Calculated properties

O-precovered W(110) (θ = 0.5 ML, threefold hollows, 2×1 structure), reaction MoCl5 → MoCl4* + Cl* at a full inhibitor layer of (dimethylamino)trimethylsilane (bound by SiMe3(NMe2) → SiC3H9* + C2H6N*; 1.2 per nm²), 1.70 nm² cell; optB88-vdW//r²SCAN+rVV10 (remark: not checked against measurements); transition-state energy (relative to the separated reactants): -1.14 eV
clean (111) surface of copper, reaction C2F3O2* + H2O → CF3COOH + OH* at a full inhibitor layer of CF3COOH (bound by CF3COOH → C2O2F3* + ½ H2; 6.1 per nm²), 1.48 nm² cell; optB88-vdW//r²SCAN+rVV10 (remark: r2SCAN+rVV10 missed its lab check on layers' densities and losses); transition-state energy (relative to the separated reactants): -0.05 eV; reaction energy (from the separated reactants to the adsorbed products): -0.32 eV; reaction energy (from the separated reactants to the separated products): 0.67 eV; desorption energy of the gaseous product: 0.99 eV